Simulation summary

With DFT (PBEsol), we obtain for V5InC2 (Immm) a frequency of the lowest Γ-point optical mode (negative values denote imaginary frequencies) of 147.2 cm-1.

With rVV10, we obtain for CO2 (No. 60) (at 3 GPa) a frequency of the lowest Γ-point optical mode (negative values denote imaginary frequencies) of -37.06 cm-1.

With WC, we obtain for Na2SnBr4 (Cmmm) a frequency of the lowest Γ-point optical mode (negative values denote imaginary frequencies) of 41.90 cm-1.

Calculations on WO3 (P6/mmm) with HSE06 hybrid DFT yield a frequency of the lowest Γ-point optical mode (negative values denote imaginary frequencies) of -363.6 cm-1.

Calculations on monoclinic CBr4 (No. 15) (at 8 GPa) with rev-vdW-DF2 yield a frequency of the lowest Γ-point optical mode (negative values denote imaginary frequencies) of 31.93 cm-1.

With PET-OMAD-S (machine-learned potential), we obtain for Ga4Al3P2As5 (No. 160) a frequency of the lowest Γ-point optical mode (negative values denote imaginary frequencies) of 36.41 cm-1.

Calculations on MnCN2 (No. 194) with PET-OMat-S (machine-learned potential) (remark: not the ground state) yield a frequency of the lowest Γ-point optical mode (negative values denote imaginary frequencies) of 74.22 cm-1.

Calculations on TiCuPt3Al (No. 38) with EAM (force field) (remark: doubtful: it relaxed to a cell whose proportions differ from the given one's by over 8%) yield a frequency of the lowest Γ-point optical mode (negative values denote imaginary frequencies) of -37.21 cm-1.

With PET-OMat-S (machine-learned potential), we obtain for CoPtNiSi3 (No. 25) (remark: doubtful: it relaxed to a cell whose proportions differ from the given one's by over 8%) a frequency of the lowest Γ-point optical mode (negative values denote imaginary frequencies) of 94.95 cm-1.

With DFT (PBEsol), we obtain for MgCd2ZnSe4 (No. 111) a frequency of the lowest Γ-point optical mode (negative values denote imaginary frequencies) of 41.42 cm-1.

Calculations on Cr5Ni3 (No. 65) with MEAM (force field) (remark: doubtful: it relaxed to a cell whose proportions differ from the given one's by over 8%) yield a frequency of the lowest Γ-point optical mode (negative values denote imaginary frequencies) of 99.82 cm-1.

With r2SCAN+D3(BJ), we obtain for Ag2UO4 (No. 65) a frequency of the lowest Γ-point optical mode (negative values denote imaginary frequencies) of -36.38 cm-1.

With DFT (PBEsol), we obtain for Nb3Mo3PbGe (No. 146) a frequency of the lowest Γ-point optical mode (negative values denote imaginary frequencies) of 104.8 cm-1.

Calculations on C12H24MnN6O2S4 (No. 14) (at 2 GPa) with r2SCAN+D3(BJ) yield a frequency of the lowest Γ-point optical mode (negative values denote imaginary frequencies) of 36.12 cm-1.

Calculations on MoFeIr2 (No. 123) with DFT (PBEsol) yield a frequency of the lowest Γ-point optical mode (negative values denote imaginary frequencies) of 101.0 cm-1.

With r2SCAN meta-GGA, we obtain for Ni4HfSi3 (Cmm2) a frequency of the lowest Γ-point optical mode (negative values denote imaginary frequencies) of 81.87 cm-1.

Calculations on BaSb2Nb2O9 (I4/mmm) with MACE-MPA-0+D3(BJ) (machine-learned potential) yield a frequency of the lowest Γ-point optical mode (negative values denote imaginary frequencies) of -118.0 cm-1.

Calculations on BiAuF6 (No. 225) with MACE-MPA-0 (machine-learned potential) yield a frequency of the lowest Γ-point optical mode (negative values denote imaginary frequencies) of 45.70 cm-1.

With PET-OMat-S (machine-learned potential), we obtain for CaNi2Ga (No. 194) a frequency of the lowest Γ-point optical mode (negative values denote imaginary frequencies) of 43.09 cm-1.

With MACE-MPA-0 (machine-learned potential), we obtain for Sr2Sc2O5 (No. 12) a frequency of the lowest Γ-point optical mode (negative values denote imaginary frequencies) of 103.3 cm-1.

With PBEsol+U, we obtain for ZnAlPSe (No. 160) a frequency of the lowest Γ-point optical mode (negative values denote imaginary frequencies) of 76.83 cm-1.

With DFT (PBEsol), we obtain for CaNi4In2Sn (R-3m) a frequency of the lowest Γ-point optical mode (negative values denote imaginary frequencies) of 65.69 cm-1.

Calculations on Hf3Al (No. 223) with PET-MAD-S 1.6 (machine-learned potential) yield a frequency of the lowest Γ-point optical mode (negative values denote imaginary frequencies) of 74.05 cm-1.

With PET-OMat-S (machine-learned potential), we obtain for TaCu4Al3 (No. 123) a frequency of the lowest Γ-point optical mode (negative values denote imaginary frequencies) of 82.76 cm-1.